First-principles data

[r²SCAN+rVV10//PBE0-D3(BJ)] the gas-phase reaction tmeda → 2 CH3N(CH2)CH3, tmeda: tetramethylethylenediamine (remark: not checked against measurements): reaction enthalpy at 298 K = 265.7 kJ/mol
[PBEsol on r²SCAN+rVV10 geometries] anatase TiO2 supercell of 12 formula units with 2 Zn and 4 Ta substituting for Ti, lowest arrangement found, stress-free, space group P-1, the ideal anatase cell's axes a ≤ b (remark: not checked against measurements): mean Born effective charge of Ti along a = 6.57 e, mean Born effective charge of Ti along b = 6.08 e, mean Born effective charge of Ti along c = 5.35 e, mean Born effective charge of O along a = -2.98 e, mean Born effective charge of O along b = -2.97 e, mean Born effective charge of O along c = -2.63 e
[LAK on r²SCAN geometries] glassy InGaZnO4, O atom (bonded to 2 Ga and 2 Zn; 3.91 Å from the defect) at an O vacancy holding one H (charge +1; as H on metal; the missing O was bonded to 2 Ga and 1 Zn; nearest metals Ga at 1.8 Å, Zn at 2.0 Å, Ga at 2.8 Å, Zn at 3.2 Å and In at 3.3 Å) (remark: such values missed their lab check; a learned potential made the glass; the sign means little, as η is near 1): quadrupole coupling C_Q of ¹⁷O = -1.32 MHz
[rev-vdW-DF2//r²SCAN+rVV10] Cu(111) (clean surface), reaction HfCp(NMe2)3 → C11H22HfN3* + H* (by C-H scission; HfCp(NMe2)3 = (cyclopentadienyl)tris(dimethylamido)hafnium) at a full inhibitor layer of hexafluoroacetylacetone (enol) (bound by Hhfac → C5HO2F6* + ½ H2; 2.7 per nm²), 1.48 nm² cell (remark: not checked against measurements; an unconfirmed saddle; the inhibitors move aside, over an unknown barrier): transition-state energy (relative to the separated reactants) = 0.97 eV, activation barrier (from the adsorbed state) = 1.50 eV, shift of the transition-state energy by the inhibitor (inhibited less uninhibited surface, each at its best site) = 1.32 eV
[a collision-limit estimate on ωB97M(2)//PBE0-D3(BJ)] the gas-phase reaction CoCp(CO)(CNMe) → CoCp(CO) + CNMe, CNMe: methyl isocyanide (remark: not checked against measurements; far from the other functionals): log10 of an upper bound on the high-pressure rate constant in s⁻¹ (200 °C) = -14.8, log10 of an upper bound on the high-pressure rate constant in s⁻¹ (300 °C) = -9.0, log10 of an upper bound on the high-pressure rate constant in s⁻¹ (400 °C) = -5.0
[DFT (PBEsol)] planar-constrained layered hexagonal phase of Al0.67Sc0.33N with 4.17% of the cations replaced by Mg and 4.17% of the anions by O, stress-free, one quasi-random Al30Sc16Mg2N46O2 cell (remark: the same calculation in HSE06 missed its lab check): computed band gap (counting any defect levels) = 1.6 eV
[DFT (r2SCAN)] a-InGaZnO (In:Ga:Zn = 5:1:3), O atom (bonded to 2 In and 1 Ga; 3.22 Å from the defect) at an O vacancy (charge +2; the missing O was bonded to 3 In and 1 Zn; nearest metals In at 2.3 Å, In at 2.7 Å, Zn at 2.7 Å, In at 2.8 Å and In at 3.4 Å) (remark: not checked against measurements; a learned potential made the glass; includes a lasting rearrangement of the glass; without the cell's charged background, about 0.2 eV higher per unit of positive charge; with the core hole its sign may differ): initial-state O 1s binding-energy shift (relative to its element's mean in the defect-free film) = 0.03 eV, initial-state O 1s binding-energy shift (relative to the same atom without the defect) = 0.15 eV
[a collision-limit estimate on PBE0-D3(BJ)] gas-phase reaction BMe2Br → BMe2 + Br (remark: not checked against measurements): log10 of an upper bound on the high-pressure rate constant in s⁻¹ (200 °C) = -31.2, log10 of an upper bound on the high-pressure rate constant in s⁻¹ (300 °C) = -22.8, log10 of an upper bound on the high-pressure rate constant in s⁻¹ (400 °C) = -16.9
[r²SCAN+rVV10] w-GaN:Gd with Gd at 8.33% of cation sites, (0001) film at +2% biaxial strain, one quasi-random Ga44Gd4N48 cell, uniform polarization reversal through the layered hexagonal structure: spontaneous polarization (half the charge switched along c) = 119.2 μC/cm², mean travel of the anions relative to the cations = 1.185 Å, effective charge of an anion over its travel = -3.05 e
[r²SCAN+rVV10] otherwise clean GaN(11-20), reaction H2O(g) + CH3* → OH* + CH4(g) (exchange with a surface group; the molecule's H atom bonds to the surface group's C atom, and the rest of the molecule stays on the surface) at a surface Ga atom, a neighbouring N bears H, 1.14 nm² cell (remark: the saddle covers only part of the step): change in the cell's outward dipole (at the transition state, from the surface before the step) = 0.14 e Å
[r²SCAN+rVV10//rev-vdW-DF2] Mo(HN(CH3)2)(N(CH3)2)2N adsorbed on Mo/N-terminated β-Mo2N(001) (remark: the same calculation in rev-vdW-DF2 missed its lab check): formation energy (against Mo(s), CH4(g), NH3(g) and H2(g)) = 2.64 eV
[r²SCAN+rVV10] SO2 adsorbed on bare CoSi2(111), ending in a Si-Co-Si trilayer, coverage 0.91 per nm², intact: net Bader charge on the adsorbate = -1.48 e, work function change on adsorption = -0.02 eV
[r²SCAN+rVV10] α-cristobalite SiO2(101) with 4.9 single silanols per nm², Cl atom (in CHCl3MoO2; bonded to Mo; Cl-Mo 2.29 Å; one of 2 alike) of the adsorbed product of the step O-MoCl4* + HCOOH → O-MoCl3(O2CH)* + HCl (earlier: MoCl5 binds at O-H and loses Cl as HCl), coverage 0.61 per nm² (remark: the product may have lower forms): height above the adsorbate-free surface's top heavy atom = 1.3 Å
[rev-vdW-DF2] cyclo[CH(SiI3)CHCHCHCH](a) → cyclo[CH(SiI2)CHCHCHCH](a) + I(a) step on a TaSi2(10-12) slab with Si termination (remark: this method missed its lab check): activation barrier from the adsorbed reactant = 0.84 eV, energy of the transition state relative to the gas-phase reactant = -0.63 eV
[HSE06 ΔSCF] o-Hf0.5Zr0.5O2(100) on a-SiO2, O atom (bonded to 2 Zr at 2.03 to 2.09 Å and 1 Hf at 2.23 Å; 2.2 Å from the defect's centre; 2.8 Å into the orthorhombic Hf0.5Zr0.5O2 from the interface) at an O vacancy (charge +2; 1.8 Å into the orthorhombic Hf0.5Zr0.5O2 from the interface) in a stack (remark: atoms' shifts narrowly missed their lab check; one small model of the interface; the alloy is an ordered stand-in): core-level O 1s binding-energy shift (relative to the same atom without the defect) = 0.97 eV
[r²SCAN+rVV10] Si/C co-substituted wurtzite Al0.75Sc0.25N (2.08% of cation sites Si, 2.08% of anion sites C), stress-free, one quasi-random Al35Sc12SiCN47 cell: volume per cation site = 22.43 Å³, c/a ratio = 1.551, mean internal parameter u = 0.3912